C₁₀H₁₂CoNO₇P in P1̄ | r2SCAN+rVV10 | CBM effective mass: 4.90 m₀
Ca2Ag3 in R-3m | r²SCAN | E_form: -0.21 eV atom⁻¹
TiV₂Au intermetallic in P4₂/mmc | r²SCAN | Ti-3d N(E_F) per eV per Ti atom: 0.84 | V-3d N(E_F) per eV per V atom: 1.20 | Au-5d N(E_F) per eV per Au atom: 0.14
NbTe₂ (niobium ditelluride) in P6₃/mmc | r2SCAN+rVV10 | average partial charge on niobium by Bader partitioning: 1.21 e | average partial charge on tellurium by Bader partitioning: -0.61 e
Bi₂LaO₄Te in P4/mmm | r²SCAN | average Bader volume of La: 17.5 Å³ | average Bader volume of Bi: 21.7 Å³ | average Bader volume of O: 13.9 Å³ | average Bader volume of Te: 44.2 Å³
ordered K₀.₇₅Na₀.₂₅Se in Immm | r2SCAN+rVV10 | average Bader volume of K: 22.9 Å³ | average Bader volume of Na: 11.0 Å³ | average Bader volume of Se: 42.6 Å³
Pd₆CuZn intermetallic in P4/mmm | r²SCAN | imaginary part of the dielectric constant due to interband transitions at 3 eV: 8.5 | imaginary part of the dielectric constant due to interband transitions at 5 eV: 6.5
Ti3Mn3SiAs2 in P-62m | r²SCAN | imaginary part of the dielectric constant due to interband transitions at 3 eV: 12 | imaginary part of the dielectric constant due to interband transitions at 5 eV: 9.2
NbW₃Mo₆ intermetallic in P2₁/m | r²SCAN | Nb-4d N(E_F) per eV per Nb atom: 0.34 | W-5d N(E_F) per eV per W atom: 0.31 | Mo-4d N(E_F) per eV per Mo atom: 0.51
Sr2PtBiN in P4/mmm | r2SCAN+rVV10 | Sr-4d N(E_F) per eV per Sr atom: 0.099 | Pt-5d N(E_F) per eV per Pt atom: 0.33 | Bi-6s N(E_F) per eV per Bi atom: 0.011 | Bi-6p N(E_F) per eV per Bi atom: 0.37 | N-2p N(E_F) per eV per N atom: 0.32
calcium tin iridium oxide (Ca₂SnIrO₆) in P2₁/c | HSE06 | calculated E_gap: 1.68 eV
Y₆Ag₅Ga intermetallic in Cmmm | r²SCAN | electronic density of states at the Fermi level N(E_F): 0.56 per eV per atom
PrLaO₂Te in I4mm | r²SCAN | ΔE(VB1–VB2): 0.29 eV
AgRb₂PSe₄ in P1̄ | r2SCAN+rVV10 shifted to the HSE06 gap | long-wavelength refractive index: 2.23 | high-frequency dielectric constant ε_∞: 4.98 | real part of the complex refractive index at 589 nm: 2.40 | static electronic birefringence: 0.076 | birefringence Δn at 589 nm: 0.116 | direct absorption onset at α = 1 μm⁻¹: 2.57 eV
ordered Na₀.₅Li₀.₅YF₄ in Cmcm | r²SCAN | average Bader volume of Na: 8.3 Å³ | average Bader volume of Li: 3.2 Å³ | average Bader volume of Y: 11.6 Å³ | average Bader volume of F: 14.6 Å³
barium calcium zinc fluoride (BaCaZnF₆) in Imma | r²SCAN | number of electrons in occupied 5p states per Ba atom: 6.0 | occupied Ba 5p band center relative to the valence band maximum: -10.02 eV | number of electrons in occupied 3d states per Zn atom: 10 | occupied Zn 3d band center relative to the valence band maximum: -3.02 eV | number of electrons in occupied 2p states per F atom: 5.8 | occupied F 2p band center relative to the valence band maximum: -2.65 eV